Computed values

Formula	Space group	System	experiment	Functional	Remark	Result
Cr2NiAu	P4/mmm	-1.2% uniaxial strain along [110]	-	PBEsol	-	lattice parameter a 3.597 Å; c-axis length 3.928 Å; density 11.75 g/cm^3; average distance from each atom to its closest neighbor 2.528 Å; shortest Cr–X distance (X in the first shell) 2.528 Å; d_max from Cr to its first coordination shell 2.663 Å
Sb₄TeSe₃Br₄	P3m1, trigonal	-	-	PET-OMAD-S+D3(BJ) (machine-learned potential)	-	cell volume per atom 28.2 Å³/atom
UNiP₂	P4/nmm, tetragonal	+1.5% isotropic strain within the (001) plane	-	PBEsol	-	lattice parameter a 3.751 Å; c-axis length 8.794 Å; density 9.628 g/cm^3; average distance from each atom to its closest neighbor 2.521 Å; shortest U–X distance (X in the first shell) 2.806 Å; d_max from U to its first coordination shell 2.975 Å
KTlI₂	R3̄m, rhombohedral	-	-	HSE06	-	theoretical E_gap 3.83 eV
Sn2Cd2SeTe3	Cmmm	-	-	PET-OMAD-S (machine-learned potential)	-	modulus of rigidity (Hill average) 23.18 GPa; modulus of elasticity (Hill average) 59.80 GPa; Poisson's ratio (Voigt–Reuss–Hill average) 0.290; vL (polycrystal) 3.357 km s⁻¹; S-wave velocity of the polycrystalline material 1.826 km s⁻¹; elastic Debye temperature θD 200.7 K
Al₂CrTeO₈	Cmmm, orthorhombic	-	-	PET-OMat-S (machine-learned potential)	without LO-TO splitting	highest optical phonon frequency at Γ 775 cm^-1
NiVO₄	Imma, orthorhombic	-	-	PBEsol	doubtful	cell volume per atom 9.3 Å³/atom
Fe₂CoNi	P4/mmm, tetragonal	-4.5% isotropic strain within the (110) plane	-	PBEsol	doubtful	E_strain 68.88 meV per atom
Ne	Im-3m	-	Ne (solid, Fm-3m): exciton binding energy = 4.12 eV (n=1 bulk exciton, J=1/2, gap minus n=1 energy)	HSE06+BSE	-	exciton binding energy (lowest direct state) 3.937 eV; optical gap (lowest bright exciton) 10.75 eV; BSE refractive index at 589 nm 1.164
NiInSn	F-43m	-	-	r2SCAN	-	electronic DOS in a window of about ±0.2 eV centered on the Fermi energy 0.343 states/eV per atom; average Fermi velocity 10.02 10⁵ m/s; modulus of rigidity (Hill average) 44.92 GPa; modulus of elasticity (Hill average) 116.6 GPa; elastic modulus C11 162.0 GPa; elastic modulus C12 63.45 GPa
Hf₄CO	I4₁md, tetragonal	-	-	PBEsol	-	electronic DOS in a window of about ±0.4 eV centered on the Fermi energy 0.418 states/eV per atom
Ag6Sn	R-3m	-	-	GFN1-xTB (tight binding)	without LO-TO splitting	highest optical phonon frequency at Γ 168 cm^-1
Mg₂TaN₃	C2/c, monoclinic	uniaxial strain ∥ [010]: +0.75%	-	MACE-MPA-0 (machine-learned potential)	-	cell volume per atom 12.5 Å³/atom
Rb2MgH4	I4/mmm	-	-	BEEF-vdW	-	electron band mass 0.48 m_0
HfMo3Se2Te6	P3m1	+1.2% uniaxial strain along [0001]	-	v2-sregTM	doubtful: the run may have ended in a false, metastable or unconverged electronic or spin state	electronic DOS in a window of about ±0.4 eV centered on the Fermi energy 0.253 states/eV per atom
Fe₃Ni₇	C2/m, monoclinic	+3% isotropic strain within the (001) plane	-	PBEsol	-	theoretical E_gap 0.00 eV